## (01-12)-oriented trigonal Sr9Pb3N2 surface (space group #164)
r2SCAN results
work function Φ: 2.50 eV